| Crystal | System | Theory | Wiberg bond order between the central Hf and the leaving O | IAO partial charge of the central Hf [e] | Leaving-oxygen IAO charge [e] |
|---|---|---|---|---|---|
| the transition state in the aqueous cleavage of the Hf-O bond of HfF3-OSi(OH)3 (a cluster model of a silicate of Hf) by OH⁻ | 3 further explicit waters, etchant at 1 mol/L, hydrolysis; at this point: Hf-O breaks | ωB97M-V/SMD//B3LYP-D4 | 0.06 | 1.87 | -0.93 |